Li2BeC2O6 (P1)
functional: HSE
formation energy per atom: -1.93 eV/atom

CdNaRbTe2 (I-4m2)
functional: HSE
computed direct gap E_g^dir: 1.85 eV

VGaO4 (Cmcm), no spin
functional: r²SCAN
density ρ: 4.46 g/cm3
atomization energy per atom: 5.48 eV/atom

FeLi2Si (F-43m)
functional: r²SCAN
formation energy per atom: -0.10 eV/atom

TaYEu2O6 (R-3)
functional: r²SCAN
formation energy per atom: -3.43 eV/atom

OsNiK2O6 (Fm-3m)
functional: r2SCAN+rVV10
computed direct gap E_g^dir: 1.28 eV

Se2O2Cl6 (P-1)
functional: r2SCAN+D4
static k value: 5.4

TaFeO4 (I4_1md)
functional: DFT (HSE06)
energy gap E_g of the HSE06 starting point for one-shot GW: 3.49 eV

ULaRb2Se4 (P2/m)
functional: GGA-PBE
density ρ: 5.36 g/cm3
signed distance to the hull of all other phases (positive above): 18 meV per atom
atomization energy per atom: 4.32 eV/atom
density of states at the Fermi level: 0.43 per eV per atom

Co4MnTiSi2 (P4/mmm)
functional: GGA-PBE
average volume per atom: 11.5 A^3/atom

TlBiO2Cl2 (Pmmn)
functional: r²SCAN
net magnetic moment μ: 0.00 μ_B/atom

W2BiLiO8 (P2/c)
functional: r2SCANh
net magnetic moment μ: 0.00 μ_B/atom

Ca5As2Te (I4/mcm)
functional: GGA-PBE
average volume per atom: 28.8 A^3/atom

SrLi4N2 (I4_1/amd)
functional: HSE
net magnetic moment μ: 0.00 μ_B/atom

Pb3Ni2O12P2 (C2/m)
functional: r2SCAN+U
remark: the magnetic order is undecided
largest site-resolved magnetic moment: 0.86 μB
μ_0M: 0.00 T
absolute DOS spin polarization at E_F: 42 %
ferromagnetic stabilization energy relative to the lowest competing magnetic order: 3 meV per magnetic atom

Mn2BeCs2Te4 (Ibam)
functional: HSE
computed E_g: 2.88 eV

Cd2SrAs2 (P-3m1)
functional: r²SCAN
formation energy per atom: -0.79 eV/atom

Fe2InCrSe6 (P21/m)
functional: r²SCAN
remark: the magnetic order is undecided
largest site-resolved magnetic moment: 3.47 μB
μ_0M: 0.14 T
absolute DOS spin polarization at E_F: 1 %
ferromagnetic stabilization energy relative to the lowest competing magnetic order: -202 meV per magnetic atom

Al2V5B4 (Immm)
functional: r²SCAN
B_0: 192 GPa

LiKSe (P4/nmm)
functional: r2SCAN+rVV10
formation energy per atom: -1.42 eV/atom

Ba2SiSe4 (P2_1/m)
functional: HSEsol
computed E_g: 3.16 eV

GaCoFeGe (F-43m)
functional: r²SCAN
average volume per atom: 11.9 A^3/atom

MgZnFe4O8 (R3m)
functional: r2SCAN+U
density ρ: 4.92 g/cm3
signed distance to the hull of all other phases (positive above): 4 meV per atom

Hg7O6Cl2 (P-1)
functional: r2SCAN+rVV10
density ρ: 9.45 g/cm3
signed distance to the hull of all other phases (positive above): 34 meV per atom
atomization energy per atom: 2.17 eV/atom

Rb2TeI6 (I4/m)
functional: r2SCAN+rVV10
net magnetic moment μ: 0.00 μ_B/atom

NiTl4OF4 (P4/nmm)
functional: r2SCAN+U
density ρ: 8.08 g/cm3
signed distance to the hull of all other phases (positive above): 85 meV per atom

La4Te3I (C2/m)
functional: r²SCAN
average volume per atom: 37.1 A^3/atom

RhZr3 (I-42m)
functional: r²SCAN
formation energy per atom: -0.44 eV/atom

IrSeI (C2/m)
functional: r2SCAN+rVV10
net magnetic moment μ: 0.00 μ_B/atom

CsNiCrF6 (F-43m)
functional: GGA-PBE
formation energy per atom: -2.27 eV/atom

hexagonal NiMg2
functional: GGA-PBE
net magnetic moment μ: 0.00 μ_B/atom

Gd2SbO4Cl (I4/mmm)
functional: r2SCAN+rVV10
largest site-resolved magnetic moment: 6.88 μB
μ_0M: 0.63 T
ferromagnetic stabilization energy relative to the lowest competing magnetic order: -2 meV per magnetic atom